Calculated properties

LAK predicts that BaSi2 (space group Pbcm) has a net moment of 0.00 μB/atom.
r2SCAN+rVV10 predicts that NiSi2S5 (space group C2/m) has a volume of 20.7 Å³/atom.
r²SCAN gives ZrTiVMn3(11-23) surface (space group R3m) a surface energy of 2.04 J/m2.
PBEsol+DMFT at 600 K gives CrVO4-type TiPO4 (double counting: following, bands: pbesol, kelvin: 600) a share of one kind of magnetic ion in the states at the poorer edge of the gap by DMFT of 92 %.
r2SCAN+U predicts that Ni2InAlO5 (space group P2_1) (remark: the magnetic order is undecided) has a largest atomic moment of 1.72 μB, a magnetisation of 0.12 T and a lead of parallel spins over the best other order of -48 meV per magnetic atom.
r²SCAN gives Na3RhO2 (space group Ibam) a density of 4.06 g/cm³, an energy above competing phases of 147 meV/atom, a cohesive energy of 3.45 eV/atom and a states at Fermi level of 0.74 per eV per atom.
r2SCAN+rVV10 gives In2HfGeTe6 (space group P-62m) a density of 6.22 g/cm³, an energy above competing phases of 278 meV/atom, a cohesive energy of 3.35 eV/atom and a states at Fermi level of 0.40 per eV per atom.
r2SCAN+U gives Mn2FeWO6 (space group P1) (remark: the magnetic order is undecided) a largest atomic moment of 4.17 μB, a magnetisation of 0.61 T and a lead of parallel spins over the best other order of -28.4 meV per magnetic atom.
HSE06 gives Cs2TeI4Cl2 (space group C2/m) a computed least direct gap of 2.50 eV.
r²SCAN predicts that Ti5VN8 (space group F-43m) has an energy of formation of -1.47 eV/atom.
r2SCAN+DMFT at 600 K with a fixed double counting, paramagnetic predicts that Sr8Ti7VN16 (space group P4mm) (double counting: fixed, bands: r2scan, kelvin: 600) has a paramagnet's gap by DMFT of 0.0 eV.
r²SCAN gives LiBe2AlO4 (space group I-4) a net moment of 0.00 μB/atom.
the learned potential PET-MAD, at its own relaxed structure and not DFT's gives Ta9Si7 (space group I-42m) a volume in a learned potential, at its own relaxed structure of 15.40 Å³ per atom, a formation energy in a learned potential, at its own relaxed structures of -0.525 eV per atom and an energy above rivals in a learned potential, at its own relaxed structures of 96 meV per atom.
r²SCAN predicts that HfFe7Co8 (space group Pm-3m) has a net moment of 2.16 μB/atom.
r²SCAN gives zinc-blende MnSe (space group F-43m) a bulk modulus of 52 GPa.
r²SCAN predicts that cubic antiperovskite Sr3BiN has an energy of formation of -1.07 eV/atom.
r2SCAN+rVV10 gives Ni3TiTe5 (space group Pm) a net moment of 0.00 μB/atom.
r²SCAN gives GdCuCr4S8 (space group F-43m) a largest atomic moment of 6.98 μB, a magnetisation of 0.82 T and a lead of parallel spins over the best other order of 12 meV per magnetic atom.
r²SCAN predicts that MnCoBe4 (space group P6_3mc) has a net moment of 0.67 μB/atom.
r2SCAN+rVV10 gives AuSn2SiAs3 (space group P1) an energy of formation of -0.08 eV/atom.
r2SCAN+rVV10 gives Ga3S4 (space group P1) a computed band gap of 1.54 eV.
r²SCAN gives V12Cu3Ga5N4 (space group R3) a density of 7.28 g/cm³, an energy above competing phases of -62 meV/atom, a cohesive energy of 4.94 eV/atom and a states at Fermi level of 0.43 per eV per atom.
r²SCAN gives WMnB (space group Pnma) a largest atomic moment of 1.92 μB, a magnetisation of 0.70 T, a size of the spin polarisation at Fermi level of 12 % and a lead of parallel spins over the best other order of 64 meV per magnetic atom.
r²SCAN gives ScMoCrMn3 (space group P63mc) (no spin) an energy of formation of 0.26 eV/atom.